DFT results

formula & space group & case & functional & remark & formation energy [eV per atom] \\
\hline
MnFe$_5$ & No. 12 & - & SevenNet-0 (machine-learned potential) & - & 0.03 \\
NbSeTe & No. 186 & atomically thin sheet, 1 monolayer & LDA & doubtful: it includes the strain energy of another functional's geometry & -0.59 \\
Li2CdSiO4 & Pmn21 & - & LDA & - & -2.49 \\
NiMg & Pm-3m & - & LDA & - & 0.01 \\